C<sub>16</sub>H<sub>14</sub>K<sub>2</sub>N<sub>6</sub>O<sub>5</sub> (C2) was studied in r2SCAN+rVV10, where its electrons per atom (filled shells, K 3p) equals 6.0, its band centre from the valence band top (filled shells, K 3p) equals -11.20 eV, its electrons per atom (filled shells, C 2p) equals 2.7, its band centre from the valence band top (filled shells, C 2p) equals -4.97 eV, its electrons per atom (filled shells, O 2p) equals 4.8 and its band centre from the valence band top (filled shells, O 2p) equals -2.72 eV. BaNi<sub>2</sub>SbAs (I4mm) was studied in r2SCAN, where its electrons per atom (filled shells, Sb 5p) equals 4.0, its band centre from the Fermi level (filled shells, Sb 5p) equals -3.29 eV, its electrons per atom (filled shells, As 4s) equals 1.7, its band centre from the Fermi level (filled shells, As 4s) equals -11.49 eV, its electrons per atom (filled shells, As 4p) equals 4.1 and its band centre from the Fermi level (filled shells, As 4p) equals -3.67 eV. Within r2SCAN, ScTi2NbN4 (P2/m) is found to have an electrons per atom (filled shells, Sc 3d) of 1.6, a band centre from the Fermi level (filled shells, Sc 3d) of -4.43 eV, an electrons per atom (filled shells, Ti 3d) of 2.4, a band centre from the Fermi level (filled shells, Ti 3d) of -4.03 eV, an electrons per atom (filled shells, Nb 4d) of 3.4 and a band centre from the Fermi level (filled shells, Nb 4d) of -4.29 eV. Within r2SCAN, Pd5Zn2 (C2/c) is found to have an electrons per atom (filled shells, Pd 4d) of 9.5, a band centre from the Fermi level (filled shells, Pd 4d) of -2.54 eV, an electrons per atom (filled shells, Zn 3d) of 10 and a band centre from the Fermi level (filled shells, Zn 3d) of -7.01 eV.